Ta2Te3 in C2/m, r2SCAN structure, axes b < c < a by r²SCAN + Boltzmann transport with a constant relaxation time (remark: this method missed its lab check on Hall coefficients for a constant mean free path; without dispersion, so weakly bound layers or chains may lie too far apart; so anisotropic that a polycrystal's value can lie far from the mean) -> direction-averaged ordinary low-field Hall coefficient RH at 295 K (negative for electrons) -8.11 ×10⁻¹⁰ m³/C
tetragonal Nb₃Au₂ in I4/mmm, crystal structure from r2SCAN by r²SCAN + SOC + Boltzmann transport with a constant relaxation time (remark: the same calculation in r2SCAN missed its lab check on Hall coefficients for a constant mean free path) -> initial slope dρ_H/dB of the ordinary Hall resistivity for B ∥ a at 295 K (negative if electron-like) 2.06 ×10⁻¹⁰ m³/C, low-field ordinary Hall coeff. (295 K, B ∥ c, n-type negative) 1.85 ×10⁻¹⁰ m³/C, direction-averaged ordinary low-field Hall coefficient RH at 295 K (negative for electrons) 1.99 ×10⁻¹⁰ m³/C
tetragonal WNi₄ in I4/m, crystal structure from r2SCAN by PBEsol + Boltzmann transport with a constant relaxation time (remark: the same calculation in r2SCAN missed its lab check on Hall coefficients for a constant mean free path) -> initial slope dρ_H/dB of the ordinary Hall resistivity for B ∥ a at 295 K (negative if electron-like) 3.39 ×10⁻¹⁰ m³/C, low-field ordinary Hall coeff. (295 K, B ∥ c, n-type negative) 0.819 ×10⁻¹⁰ m³/C, direction-averaged ordinary low-field Hall coefficient RH at 295 K (negative for electrons) 2.54 ×10⁻¹⁰ m³/C
TaNi2TeSe in Pnma, r2SCAN structure, axes b < a < c by r²SCAN + SOC + Boltzmann transport with a constant relaxation time (remark: the same calculation in r2SCAN missed its lab check on Hall coefficients for a constant mean free path; without dispersion, so weakly bound layers or chains may lie too far apart; a component's sign depends on the scattering that is assumed; so anisotropic that a polycrystal's value can lie far from the mean; numerically unsure, as it hardly conducts in one direction) -> initial slope dρ_H/dB of the ordinary Hall resistivity for B ∥ a at 295 K (negative if electron-like) -5.88 ×10⁻¹⁰ m³/C, low-field Hall coefficient R0 for H ∥ b at T = 295 K -1.99 ×10⁻¹⁰ m³/C, low-field ordinary Hall coeff. (295 K, B ∥ c, n-type negative) 6.40 ×10⁻¹⁰ m³/C, direction-averaged ordinary low-field Hall coefficient RH at 295 K (negative for electrons) -0.488 ×10⁻¹⁰ m³/C
hexagonal YAgPb in P6̄2m, crystal structure from r2SCAN by LAK + Boltzmann transport with a constant relaxation time (remark: the same calculation in r2SCAN missed its lab check on Hall coefficients for a constant mean free path; so anisotropic that a polycrystal's value can lie far from the mean) -> initial slope dρ_H/dB of the ordinary Hall resistivity for B ∥ a at 295 K (negative if electron-like) -50.8 ×10⁻¹⁰ m³/C, low-field ordinary Hall coeff. (295 K, B ∥ c, n-type negative) 196 ×10⁻¹⁰ m³/C, direction-averaged ordinary low-field Hall coefficient RH at 295 K (negative for electrons) 31.5 ×10⁻¹⁰ m³/C
cubic Ti₃AuH₃ in Pm3̄n, crystal structure from r2SCAN by PBEsol + Boltzmann transport with a constant mean free path (remark: the same calculation in r2SCAN missed its lab check) -> ordinary RH at 295 K (low-field limit, negative if electron-like) 3.03 ×10⁻¹⁰ m³/C
tetragonal LaZn₂Al₂ in I4/mmm, crystal structure from r2SCAN by r²SCAN + Boltzmann transport with a constant relaxation time (remark: this method missed its lab check on Hall coefficients for a constant mean free path; a component's sign depends on the scattering that is assumed) -> initial slope dρ_H/dB of the ordinary Hall resistivity for B ∥ a at 295 K (negative if electron-like) 4.78 ×10⁻¹⁰ m³/C, low-field ordinary Hall coeff. (295 K, B ∥ c, n-type negative) -0.075 ×10⁻¹⁰ m³/C, direction-averaged ordinary low-field Hall coefficient RH at 295 K (negative for electrons) 3.16 ×10⁻¹⁰ m³/C
bcc elemental tantalum, crystal structure from r2SCAN by r²SCAN + SOC + Boltzmann transport with a constant relaxation time (remark: the same calculation in r2SCAN missed its lab check on Hall coefficients for a constant mean free path) -> ordinary RH at 295 K (low-field limit, negative if electron-like) 0.756 ×10⁻¹⁰ m³/C
cubic nickel triphosphide in Im3̄, crystal structure from r2SCAN by HSE06 + Boltzmann transport with a constant relaxation time (remark: the same calculation in r2SCAN missed its lab check on Hall coefficients for a constant mean free path) -> ordinary RH at 295 K (low-field limit, negative if electron-like) 3.84 ×10⁻¹⁰ m³/C
rhombohedral Li₃Al₂ in R3̄m, crystal structure from r2SCAN by LAK + Boltzmann transport with a constant relaxation time (remark: the same calculation in r2SCAN missed its lab check on Hall coefficients for a constant mean free path) -> initial slope dρ_H/dB of the ordinary Hall resistivity for B ∥ a at 295 K (negative if electron-like) 1.73 ×10⁻¹⁰ m³/C, low-field ordinary Hall coeff. (295 K, B ∥ c, n-type negative) 4.21 ×10⁻¹⁰ m³/C, direction-averaged ordinary low-field Hall coefficient RH at 295 K (negative for electrons) 2.56 ×10⁻¹⁰ m³/C
LuCd2 in P6/mmm, r2SCAN structure by r²SCAN + Boltzmann transport with a constant relaxation time (remark: this method missed its lab check on Hall coefficients for a constant mean free path; the lattice has imaginary phonons at 295 K in one or more functionals; the mean Hall coefficient's sign depends on the scattering that is assumed) -> initial slope dρ_H/dB of the ordinary Hall resistivity for B ∥ a at 295 K (negative if electron-like) -0.967 ×10⁻¹⁰ m³/C, low-field ordinary Hall coeff. (295 K, B ∥ c, n-type negative) 2.70 ×10⁻¹⁰ m³/C, direction-averaged ordinary low-field Hall coefficient RH at 295 K (negative for electrons) 0.256 ×10⁻¹⁰ m³/C
low-temperature Ni₃Sn₂, after r2SCAN structural relaxation, unit cell with b < a < c by HSE06 + Boltzmann transport with a constant mean free path (remark: the same calculation in r2SCAN missed its lab check) -> initial slope dρ_H/dB of the ordinary Hall resistivity for B ∥ a at 295 K (negative if electron-like) 1.64 ×10⁻¹⁰ m³/C, low-field Hall coefficient R0 for H ∥ b at T = 295 K 3.00 ×10⁻¹⁰ m³/C, low-field ordinary Hall coeff. (295 K, B ∥ c, n-type negative) 0.526 ×10⁻¹⁰ m³/C, direction-averaged ordinary low-field Hall coefficient RH at 295 K (negative for electrons) 1.73 ×10⁻¹⁰ m³/C
orthorhombic zirconium diarsenide in Pnma, after r2SCAN structural relaxation, unit cell with b < a < c by r²SCAN + Boltzmann transport with a constant mean free path (remark: this method missed its lab check; the mean Hall coefficient's sign depends on the scattering that is assumed; the bands' parts of the mean Hall coefficient nearly cancel, so unequal scattering could change even its sign; so anisotropic that a polycrystal's value can lie far from the mean) -> initial slope dρ_H/dB of the ordinary Hall resistivity for B ∥ a at 295 K (negative if electron-like) 36.1 ×10⁻¹⁰ m³/C, low-field Hall coefficient R0 for H ∥ b at T = 295 K -69.0 ×10⁻¹⁰ m³/C, low-field ordinary Hall coeff. (295 K, B ∥ c, n-type negative) -17.9 ×10⁻¹⁰ m³/C, direction-averaged ordinary low-field Hall coefficient RH at 295 K (negative for electrons) -16.9 ×10⁻¹⁰ m³/C
A15 Nb₃Pt in Pm3̄n, crystal structure from r2SCAN by r²SCAN + Boltzmann transport with a constant mean free path (remark: this method missed its lab check; the lattice has imaginary phonons at 295 K in one or more functionals; the mean Hall coefficient's sign depends on the scattering that is assumed; the bands' parts of the mean Hall coefficient nearly cancel, so unequal scattering could change even its sign) -> ordinary RH at 295 K (low-field limit, negative if electron-like) -1.58 ×10⁻¹⁰ m³/C
ZrPt in Cmcm, r2SCAN structure, axes a < c < b by PBEsol + Boltzmann transport with a constant mean free path (remark: the same calculation in r2SCAN missed its lab check; the lattice has imaginary phonons at 295 K in one or more functionals) -> initial slope dρ_H/dB of the ordinary Hall resistivity for B ∥ a at 295 K (negative if electron-like) -2.65 ×10⁻¹⁰ m³/C, low-field Hall coefficient R0 for H ∥ b at T = 295 K -4.12 ×10⁻¹⁰ m³/C, low-field ordinary Hall coeff. (295 K, B ∥ c, n-type negative) -1.16 ×10⁻¹⁰ m³/C, direction-averaged ordinary low-field Hall coefficient RH at 295 K (negative for electrons) -2.64 ×10⁻¹⁰ m³/C
orthorhombic TaRuB in Pmma, r2SCAN-optimized geometry with lattice parameters b < c < a by r²SCAN + Boltzmann transport with a constant relaxation time (remark: this method missed its lab check on Hall coefficients for a constant mean free path; a component's sign depends on the scattering that is assumed; so anisotropic that a polycrystal's value can lie far from the mean) -> initial slope dρ_H/dB of the ordinary Hall resistivity for B ∥ a at 295 K (negative if electron-like) 0.331 ×10⁻¹⁰ m³/C, low-field Hall coefficient R0 for H ∥ b at T = 295 K -9.89 ×10⁻¹⁰ m³/C, low-field ordinary Hall coeff. (295 K, B ∥ c, n-type negative) -1.73 ×10⁻¹⁰ m³/C, direction-averaged ordinary low-field Hall coefficient RH at 295 K (negative for electrons) -3.76 ×10⁻¹⁰ m³/C
Heusler ScNi₂Sn by PBEsol + Boltzmann transport with electron-phonon scattering (remark: the same calculation in r2SCAN missed its lab check on Hall coefficients for a constant mean free path) -> ordinary RH at 295 K (low-field limit, negative if electron-like) 4.49 ×10⁻¹⁰ m³/C, μ_Hall (T = 295 K, e-ph scattering only) 11 cm2/V·s
cubic MgIn₃ in Pm3̄m, crystal structure from r2SCAN by LAK + Boltzmann transport with a constant mean free path (remark: the same calculation in r2SCAN missed its lab check; the mean Hall coefficient's sign depends on the scattering that is assumed) -> ordinary RH at 295 K (low-field limit, negative if electron-like) 0.466 ×10⁻¹⁰ m³/C
maslovite (BiPtTe), crystal structure from r2SCAN by r²SCAN + SOC + Boltzmann transport with a constant relaxation time (remark: the same calculation in r2SCAN missed its lab check on Hall coefficients for a constant mean free path; without dispersion, so weakly bound layers or chains may lie too far apart; the mean Hall coefficient's sign depends on the scattering that is assumed) -> ordinary RH at 295 K (low-field limit, negative if electron-like) -2.43 ×10⁻¹⁰ m³/C
orthorhombic Hf₃AlN in Cmcm, after r2SCAN structural relaxation, unit cell with a < c < b by HSE06 + Boltzmann transport with a constant relaxation time (remark: the same calculation in r2SCAN missed its lab check on Hall coefficients for a constant mean free path; so anisotropic that a polycrystal's value can lie far from the mean) -> initial slope dρ_H/dB of the ordinary Hall resistivity for B ∥ a at 295 K (negative if electron-like) 17.1 ×10⁻¹⁰ m³/C, low-field Hall coefficient R0 for H ∥ b at T = 295 K 0.577 ×10⁻¹⁰ m³/C, low-field ordinary Hall coeff. (295 K, B ∥ c, n-type negative) -2.63 ×10⁻¹⁰ m³/C, direction-averaged ordinary low-field Hall coefficient RH at 295 K (negative for electrons) 5.02 ×10⁻¹⁰ m³/C
C40 tantalum disilicide by r²SCAN + Boltzmann transport with electron-phonon scattering (remark: this method missed its lab check on Hall coefficients for a constant mean free path) -> initial slope dρ_H/dB of the ordinary Hall resistivity for B ∥ a at 295 K (negative if electron-like) -2.60 ×10⁻¹⁰ m³/C, low-field ordinary Hall coeff. (295 K, B ∥ c, n-type negative) 4.54 ×10⁻¹⁰ m³/C, direction-averaged ordinary low-field Hall coefficient RH at 295 K (negative for electrons) -0.219 ×10⁻¹⁰ m³/C
PbNb3S6 in P63/mcm, r2SCAN structure by r²SCAN + Boltzmann transport with a constant mean free path (remark: this method missed its lab check; so anisotropic that a polycrystal's value can lie far from the mean; numerically unsure, as it hardly conducts in one direction) -> initial slope dρ_H/dB of the ordinary Hall resistivity for B ∥ a at 295 K (negative if electron-like) 8.54 ×10⁻¹⁰ m³/C, low-field ordinary Hall coeff. (295 K, B ∥ c, n-type negative) 16.3 ×10⁻¹⁰ m³/C, direction-averaged ordinary low-field Hall coefficient RH at 295 K (negative for electrons) 11.1 ×10⁻¹⁰ m³/C
trigonal Li₅In₄ in P3̄m1, crystal structure from r2SCAN by PBEsol + Boltzmann transport with a constant relaxation time (remark: the same calculation in r2SCAN missed its lab check on Hall coefficients for a constant mean free path) -> initial slope dρ_H/dB of the ordinary Hall resistivity for B ∥ a at 295 K (negative if electron-like) 4.03 ×10⁻¹⁰ m³/C, low-field ordinary Hall coeff. (295 K, B ∥ c, n-type negative) 7.51 ×10⁻¹⁰ m³/C, direction-averaged ordinary low-field Hall coefficient RH at 295 K (negative for electrons) 5.19 ×10⁻¹⁰ m³/C
tetragonal HgCd₂ in I4/mmm by RPBE + Boltzmann transport with electron-phonon scattering (remark: the same calculation in r2SCAN missed its lab check on Hall coefficients for a constant mean free path; the functionals disagree on the Hall coefficient's sign; the phonons aren't converged) -> initial slope dρ_H/dB of the ordinary Hall resistivity for B ∥ a at 295 K (negative if electron-like) -0.760 ×10⁻¹⁰ m³/C, low-field ordinary Hall coeff. (295 K, B ∥ c, n-type negative) -0.509 ×10⁻¹⁰ m³/C, direction-averaged ordinary low-field Hall coefficient RH at 295 K (negative for electrons) -0.676 ×10⁻¹⁰ m³/C, phonon-limited μH at 295 K (from directional averages) 3.0 cm2/V·s